{"formula": "o-HfO₂", "sg": "Pca2₁", "case": "substitutional Ti on the Hf site next to interstitial H, charge -2, spin 1/2, about C1 symmetry, nucleus: Hf with 7 O at 2.02 to 2.30 Å, 3.72 Å from the atom with the most spin", "xc": "r2SCAN on HSE06 geometries", "remark": "the electron may be partly the host's own", "atomic spin population (Voronoi partitioning) [electrons]": 0.003}
{"formula": "4H-CSi", "sg": "P6₃mc", "case": "substitutional Be on the Si site next to interstitial H, 4H polytype, charge 0, spin 1/2, on the quasi-cubic site of Si, about C1 symmetry, nucleus: Si with 4 C at 1.87 to 1.92 Å, 1.87 Å from the atom with the most spin", "xc": "PBEsol on HSE06 geometries", "atomic spin population (Voronoi partitioning) [electrons]": 0.006}